First-principles data

bare Ir(111), intact adsorbed AlHMe2, coverage 0.98 per nm² by r2SCAN on r2SCAN+rVV10 geometries (remark: at best metastable, as a reacted form is lower) => work function with the adsorbate 4.92 eV
H-passivated Si(100)-2×1 surface made up of H–Si–Si–H dimers, band of the skeletal bend at Si bonded to C, two O and Si (the 2nd highest in wavenumber of 3 such; one mode per cell) at the reacting site after the step Si-H* + SiPh(OMe)3 → Si-SiPh(OMe)2* + MeOH, 1.2 nm² surface cell by r2SCAN+rVV10 (remark: not checked against measurements; the product may have lower forms) => infrared intensity (per cell, field normal to the surface) 2.2 km/mol
amorphous In-Ga-Zn oxide (In:Ga:Zn = 2:3:1), In atom (bonded to 5 O; 3.22 Å from the defect) at interstitial H (charge +1; as a hydroxyl; nearest metals Ga at 2.3 Å, Zn at 2.5 Å, In at 2.6 Å, Ga at 3.0 Å and In at 3.2 Å) by LAK on r2SCAN geometries (remark: such values missed their lab check, which had only other elements; a learned potential made the glass; the sign means little, as η is near 1) => quadrupole coupling C_Q of ¹¹⁵In -128 MHz
O-O-bond-conserving cleavage of the Si-N bond of Si(NH2)F2-NHSiH3 by anionic HO2⁻ in water (cluster model of silicon nitride), associative attack at 1 molar etchant, with 3 more water molecules included explicitly by DLPNO-CCSD(T)/CBS//B3LYP-D4 plus ωB97M-V/SMD solvation (remark: this method missed its lab check; the change with temperature is unreliable; ωB97M-V's Si-N barriers are far below those from measured etch rates) => log10 of the Eyring rate per bond in s⁻¹ (80 °C, 1 mol/L of etchant) 6.2
Cu3Pt [Pm-3m], cleavage on the (100) plane, L12 structure by r2SCAN meta-GGA (remark: this method missed its lab check; leaves out plastic flow and lattice trapping) => Griffith mode-I fracture toughness (lowest over the crack front's directions) 0.80 MPa m^0.5, Griffith mode-I fracture toughness (highest over the crack front's directions) 0.84 MPa m^0.5
a single In adatom at a B step (with a triangular microfacet) of Cu(111) by transition-state theory on r2SCAN+rVV10 (remark: this method missed its lab check on barriers; only a scale, as the barrier is under 3 kT) => rate per path of hopping on the terrace (25 °C) 2.2e+11 s⁻¹, rate per path of hopping on the terrace (100 °C) 2.9e+11 s⁻¹, rate per path of hopping on the terrace (250 °C) 4e+11 s⁻¹, rate per path of hopping on the terrace (400 °C) 4.8e+11 s⁻¹
InP(110) (clean surface), C atom (in CH3O; bonded to 3 H and O) of the adsorbed product of the step MeOH → OMe* + H* (MeOH dissociates at a bond to H), θ = 0.68 nm⁻² by r2SCAN ΔSCF on r2SCAN+rVV10 geometries (remark: not checked against measurements; the product may have lower forms) => core-level C 1s binding-energy shift (relative to C bonded to 3 H and O in gaseous MeOH) -2.53 eV, initial-state part of the C 1s shift (relative to C bonded to 3 H and O in gaseous MeOH) -0.52 eV, final-state (screening) part of the C 1s shift (relative to C bonded to 3 H and O in gaseous MeOH) -2.01 eV
beta-Ga2O3 [C2/m], S on O's site next to Zn on Ga's site, in its lowest form at each charge by HSE06 hybrid DFT (remark: not checked against measurements) => change in formation energy at a hydrostatic volume change of -1.5% (charge +3, Fermi level at the valence band top) 341 meV, change in formation energy at a hydrostatic volume change of +1.5% (charge +3, Fermi level at the valence band top) -349 meV, change in formation energy at -2% biaxial strain in the (001) plane (charge +3, Fermi level at the valence band top) 186 meV, change in formation energy at +2% biaxial strain in the (001) plane (charge +3, Fermi level at the valence band top) 10 meV, change in formation energy at -1% strain under uniaxial stress along [100] (charge +3, Fermi level at the valence band top) -78 meV, change in formation energy at +1% strain under uniaxial stress along [100] (charge +3, Fermi level at the valence band top) 78 meV
amorphous mixed oxide of indium, gallium and zinc in the atomic proportions 5:1:6, O atom (bonded to 3 In and 1 Zn at 2.12 to 2.20 Å), defect-free, melt-quenched sample 5 by r2SCAN meta-GGA (remark: such values missed their lab check; a learned potential made the glass) => quadrupole coupling C_Q of ¹⁷O 4.10 MHz, field-gradient asymmetry η 0.45
amorphous HfO2/amorphous SiO2 stack sandwiched between TiN(001) electrodes with 1.7 additional oxygen atoms/nm², added F atom (bonded to 2 Hf at 2.04 to 2.23 Å and 1 Ti at 2.25 Å; 2.1 Å into the amorphous HfO2 from the electrode's outer plane) at F on O's site (2.1 Å into the amorphous HfO2 from the electrode's outer plane) in a stack by r2SCAN ΔSCF (remark: atoms' shifts narrowly missed their lab check; one small model of the interface; the stack has a lower, rebuilt form; the oxide's binding energies are probably too high) => core-level F 1s binding energy (from the Fermi level, calibrated to one measured line) 687.11 eV
clean bixbyite In2O3(111) surface, O atom (bonded to H and C) of intact adsorbed HCOOH, θ = 0.56 nm⁻² by PBEsol ΔSCF on r2SCAN+rVV10 geometries (remark: at best metastable, as a reacted form is lower; a bond of the surface opens) => core-level O 1s binding energy (from the vacuum level of the adsorbate-free surface, calibrated to one measured line) 537.26 eV, core-level O 1s binding-energy shift (relative to the substrate's own line) 2.15 eV
a-Si:H with 10 at.% H (H12Si108 model), reaction Si-H + HBr → Si-Br + H2 of one molecule with one Si-H bond, at one 1.49 Å bond picked for a low transition state, with the attacked Si bonded to H at 1.49, Si at 2.37, Si at 2.42 and Si at 2.48 Å, and the leaving H to 1 Si, before the molecule comes by r2SCAN+rVV10 (remark: a learned potential made the glass) => Bader charge of the attacked Si 0.75 e, Bader charge of the leaving H -0.62 e
P21/c monoclinic ZrO2 with cation-site Y (6.25%) and anion-site Cl (3.12%), fully relaxed Zr30Y2O62Cl2 supercell, one special quasi-random structure by r2SCAN meta-GGA (remark: not checked against measurements) => mean optical permittivity 4.88
wurtzite AlN [P63mc], defect pair of Ti replacing Al and H in an interstitial position, total spin moment of 1 μB in the +1 charge state and 0 μB in the 0 charge state, with a metastable structure in the +1 charge state by HSE06 hybrid DFT (remark: one charge is never the lowest (negative U); such values missed their lab check) => relaxation energy (charge +1, from the geometry of charge 0) 0.95 eV, Huang Rhys factor (charge +1, from the geometry of charge 0) 14, effective phonon energy (charge +1, along the +1/0 configuration coordinate) 64 meV, relaxation energy (charge 0, from the geometry of charge +1) 1.24 eV, Huang Rhys factor (charge 0, from the geometry of charge +1) 16, effective phonon energy (charge 0, along the +1/0 configuration coordinate) 75 meV
amorphous phase of GeO2, one HF molecule, at one cell's bottleneck, in a ring of 9 Ge and 9 O atoms, centred 2.43 Å from the nearest atom of the undisturbed glass, closest contact H to O 1.75 Å by rev-vdW-DF2 on r2SCAN+rVV10 geometries (remark: not checked against measurements; a learned potential made the glass) => barrier to permeation (highest point of the easiest path through the glass, relative to the free gas) -0.02 eV, barrier to diffusion (highest point of the easiest path through the glass, relative to the lowest site) 0.48 eV
gaseous Sc(NH2)(NEtMe)2, name: amidobis(ethylmethylamido)scandium by binary-encounter-Bethe (BEB) theory on G0W0 levels//ωB97X-D3(BJ) (remark: not checked against measurements) => total electron-impact ionization cross section at 50 eV 29.4 Å², total electron-impact ionization cross section at 70 eV 30.9 Å², total electron-impact ionization cross section at 100 eV 29.9 Å², total electron-impact ionization cross section at 200 eV 23.7 Å², total electron-impact ionization cross section at 500 eV 13.8 Å², total electron-impact ionization cross section at 1000 eV 8.37 Å²